Q: What does r2SCAN give for BaNiSn<sub>2</sub> (Cmmm, orthorhombic)?
A: The wavelength (dip in reflectance) is 410 nm and the reflectance (dip in reflectance) is 36 %.

Task: estimate the r²SCAN+rVV10 result for C<sub>4</sub>H<sub>4</sub>N<sub>2</sub>NiO<sub>10</sub>V<sub>4</sub> (Cmcm, orthorhombic).
Answer: magnetisation 0.17 T

Q: What does r2SCAN give for Sr<sub>2</sub>Rh<sub>3</sub>Sn<sub>4</sub> (Fmmm, orthorhombic)?
A: The formation energy is -0.57 eV per atom.

Task: estimate the r2SCAN result for Mg<sub>2</sub>TaAl<sub>5</sub> (I4/mmm, tetragonal).
Answer: mean Bader basin volume (Mg) 6.6 Å³, mean Bader basin volume (Ta) 23.5 Å³ and mean Bader basin volume (Al) 19.9 Å³